PdAg3 (P-6m2), (11-20) surface, 7.1 Å film; EAM (force field); specific surface energy 1.21 J/m²
(112̄0)-oriented trigonal AlGa₂P₃ surface (#156), 5.7 Å thick; PET-MAD-S 1.6 (machine-learned potential); specific surface energy 0.98 J/m²
(100)-oriented orthorhombic CoSiV surface (#62), 5.9 Å thick; PBEsol; specific surface energy 3.41 J/m²
cubic caesium hexafluorosilicate (Cs₂SiF₆) (#225), (110) surface plane, 12.5 Å thick; r2SCAN; specific surface energy 0.19 J/m²
(100)-oriented monoclinic AlN₃Nb₂ surface (#12), 9.3 Å thick; PET-OMat-S (machine-learned potential); specific surface energy 2.35 J/m²
(100)-oriented orthorhombic Al₂As₂InP surface (#44), 4.1 Å thick; PBE; specific surface energy 0.53 J/m²
Au3In (Pmmn), (100) surface, 7.1 Å film; revPBE+D3 (remark: doubtful: it includes the strain energy of another functional's geometry); specific surface energy 1.52 J/m²
(101̄1)-oriented rhombohedral As₃Sn₄ surface (#166), 3.5 Å thick; PBE; specific surface energy 0.49 J/m²
SrCaH4 (Pmn21), (100) surface, 5.6 Å film; PET-OMat-S+D3(BJ) (machine-learned potential); specific surface energy 0.80 J/m²
(112̄0)-oriented rhombohedral CdPbSeTe surface (#160), 8.7 Å thick; LDA (remark: doubtful: it includes the strain energy of another functional's geometry); specific surface energy 0.35 J/m²
(110)-oriented cubic GaLi₂Rh surface (#216), 6.3 Å thick; PET-OMat-S (machine-learned potential); specific surface energy 1.00 J/m²
(100)-oriented alpha-cristobalite-like carbon dioxide surface (#92), 6.1 Å thick; PBE; specific surface energy -0.75 J/m²